## BaSr2CrF8 (P-1), (110) facet, 3.5 Å film
HISS results
remark: doubtful: it includes the strain energy of another functional's geometry
surface energy: 0.33 J/m2

## GdPt2In (P63/mmc), (10-10) facet, 3.9 Å film
GGA-PBEsol results
surface energy: 1.72 J/m2

## UPb2TeO8 (P21/c), (001) facet, 7.9 Å film
LDA+U results
surface energy: 0.76 J/m2

## Y2Ni2Sn (P4/mbm), (100) facet, 3.6 Å film
GGA-PBEsol results
surface energy: 1.46 J/m2

## In2PAs (Pca21), (100) surface, 7.3 Å film
r²SCAN+SOC results
remark: doubtful: it includes the strain energy of another functional's geometry
surface energy: 0.32 J/m2

## KIrF6 (R-3m), (11-20) facet, 15.2 Å film
SevenNet-0 (machine-learned potential) results
surface energy: 0.06 J/m2

## BaSnO3 (R-3), (11-20) facet, 11.4 Å film
HSE results
surface energy: 0.64 J/m2

## CdS (R3m), (11-20) facet, 8.2 Å film
GAM results
remark: doubtful: it includes the strain energy of another functional's geometry
surface energy: 0.37 J/m2

## RbNa2TaSe4 (I-42m), (100) facet, 11.3 Å film
BEEF-vdW results
remark: doubtful: it includes the strain energy of another functional's geometry
surface energy: 0.26 J/m2

## ZrPdSn (Pnma), (001) facet, 11.8 Å film
HSE12s results
remark: doubtful: it includes the strain energy of another functional's geometry
surface energy: 1.61 J/m2

## LaNiAs2 (P4/nmm), (100) facet, 5.9 Å film
mBEEF results
remark: doubtful: it includes the strain energy of another functional's geometry
surface energy: 0.96 J/m2

## Ba4PoI4 (C2/m), (001) facet, 10.4 Å film
GGA-PBEsol results
surface energy: 0.14 J/m2

## Rb3RhH6 (Fm-3m), (110) surface, 9.1 Å film
optB86b-vdW results
remark: doubtful: it includes the strain energy of another functional's geometry
surface energy: 0.50 J/m2

## AuAgIn4 (P4/mmm), (101) facet, 3.8 Å film
r²SCAN+SOC results
surface energy: 0.57 J/m2

## HgZn4S3Te2 (Cm), (010) facet, 6.1 Å film
HSE results
surface energy: 0.29 J/m2

## LaIrGeN (P4/nmm), (100) facet, 10.1 Å film
SevenNet-l3i5 (machine-learned potential) results
surface energy: 1.04 J/m2